{"formula": "HfSiO4", "sg": "I41/amd", "case": "vacancy of O, net spin 1 μB at charge +1 and 0 μB at charge 0", "xc": "r2SCAN meta-GGA", "remark": "one charge is never the lowest (negative U); such values missed their lab check", "luminescence band width at 0 K for capture of an electron by the defect with charge +1 [eV]": 0.57, "PL band width W(0 K) for hole capture by the 0 state [eV]": 0.57}
{"formula": "amorphous In-Zn oxide (In:Zn = 5:1)", "case": "O atom (bonded to 3 In and 1 Zn; 2.63 Å from the defect) at an O vacancy holding two H (charge 0; as two H on metals; the missing O was bonded to 4 In and 1 Zn; nearest metals Zn at 1.7 Å, In at 2.4 Å, In at 2.6 Å, In at 2.7 Å and In at 2.7 Å)", "xc": "LAK on r2SCAN geometries", "remark": "such values missed their lab check; a learned potential made the glass", "¹⁷O quadrupole coupling C_Q (eQV_zz/h) [MHz]": -1.50}
{"formula": "Si(111), with one H on each top Si atom", "case": "surface Si atom (bonded to H and 3 Si; level with the surface's top heavy atom; one of 9 alike)", "xc": "r2SCAN ΔSCF on r2SCAN+rVV10 geometries", "vacuum-referenced Si 2p3/2 core-level binding energy calibrated against one experimental peak [eV]": 104.18, "binding energy offset of the silicon 2p3/2 photoemission peak from the substrate's own peak [eV]": 0.19, "initial-state part of BE(Si 2p3/2) − BE(substrate Si 2p3/2) [eV]": -0.08, "final-state contribution to the Si 2p3/2 core-level shift relative to the substrate peak [eV]": 0.27}
{"formula": "gas-phase ion-pair formation e⁻ + AlMe2(nBu) → AlMe2⁻ + nBu⁺ (rearranged) + e⁻", "xc": "B2GP-PLYP-D3(BJ)//ωB97X-D3(BJ)", "remark": "not checked against measurements", "thermodynamic threshold (T = 0 K) [eV]": 9.52}
{"formula": "interstitial H in loosely packed, low-density amorphous InGaZnO4 (5.24 g/cm³)", "case": "charge state -1, H bonded to In (1.73 Å), closest O 2.70 Å away from H", "xc": "r2SCAN meta-GGA", "remark": "a learned potential made the glass; this method's wavenumbers just missed their lab check", "highest harmonic wavenumber of H [1/cm]": 1754, "net Bader charge of H [e]": -0.33}
{"formula": "amorphous SiO2 with 4.1 OH per nm²", "case": "reaction Mo(CO)6 → Mo(CO)5* + CO at a full inhibitor layer of CF3COOH (bound by CF3COOH + OH* → C2O2F3* + H2O; 3.4 per nm²), 1.45 nm² cell", "xc": "HSE06-D3(BJ)//r2SCAN+rVV10", "remark": "not checked against measurements; an unconfirmed saddle; one patch of a glass that a learned potential made; the slab has a lower form", "ΔE‡ relative to the separated reactants [eV]": 1.24, "surface reaction barrier starting from the adsorbed state [eV]": 1.76, "transition-state energy difference between the inhibited and uninhibited surfaces (inhibited − uninhibited, each at its best site) [eV]": 0.99}
{"formula": "In-Ga-Zn oxide (amorphous, 2:3:1 metal atomic ratio)", "case": "O atom (bonded to 2 Ga and 1 Zn at 1.87 to 1.99 Å), quenched structure 2, no defects", "xc": "LAK on r2SCAN geometries", "remark": "such values missed their lab check; a learned potential made the glass", "¹⁷O quadrupole coupling C_Q (eQV_zz/h) [MHz]": -2.51}
{"formula": "the reaction AlCl3* → AlCl2* + Cl* on Al-terminated Al3Ta(110)", "xc": "optB88-vdW//rev-vdW-DF2", "remark": "the same calculation in rev-vdW-DF2 missed its lab check", "intrinsic activation energy of the surface step, from the adsorbed reactant [eV]": 0.54, "transition-state energy relative to the gas-phase reactant [eV]": -1.77}
{"formula": "silicon-doped tetragonal-phase Hf0.5Zr0.5O2 (P42/nmc), doping level 6.25% of cation sites", "case": "zero pressure, one Hf15Zr15Si2O64 SQS", "xc": "HSE06 on r2SCAN+rVV10 geometries", "remark": "not checked against measurements; the tetragonal cell is distorted, and is tetragonal only on average", "HOMO offset relative to the polar orthorhombic Pca2_1 phase, with levels aligned at the anions [eV]": -0.09, "conduction-band-minimum shift from the polar Pca21 phase's value, anion-aligned [eV]": 0.10}
{"formula": "Σ19 (116)[1-10] symmetric tilt bicrystal of bcc Mo with Ru at the grain boundary", "case": "Mo-site substitution, solute areal density 3.27 nm⁻²", "xc": "PBEsol + Landauer transport", "remark": "the same calculation in r2SCAN missed its lab check on pure metals' clean boundaries; may not be converged", "ΔRA relative to the clean boundary [fΩ m²]": -0.081, "resistance–area product (RA) [fΩ m²]": 0.739, "⟨R⟩, average electron reflection probability [%]": 48.5, "ballistic Landauer conductance per unit area [×10¹⁵ S/m²]": 0.6559}
{"formula": "reaction Ru(PhEt)(chd)* + O* → Ru(PhEt)* + cyclo[CH(O)CH2CH2CHCHCH]* on Ru(0001)", "case": "PhEt: ethylbenzene, chd: 1,3-cyclohexadiene", "xc": "r2SCAN+rVV10//rev-vdW-DF2", "remark": "the same calculation in rev-vdW-DF2 missed its lab check; the path may rise further; only an estimate, as no saddle converged", "activation barrier from reactants adsorbed at infinite separation [eV]": 1.18}
{"formula": "cubic niobium", "sg": "Im-3m, #229", "case": "under uniaxial tension along [110], all other stress components relaxed", "xc": "r2SCAN meta-GGA", "remark": "the structure may change to another form before the highest stress", "lateral strain in the [001] direction at 3.1% elongation [%]": 0.3, "lateral strain in the [001] direction at 3.8% elongation [%]": 0.3, "lateral strain in the [001] direction at 5% elongation [%]": 0.1, "lateral strain in the [001] direction at 7.5% elongation [%]": -0.7, "lateral strain in the [001] direction at 10% elongation [%]": -1.4, "lateral strain in the [001] direction at 12.5% elongation [%]": -1.9}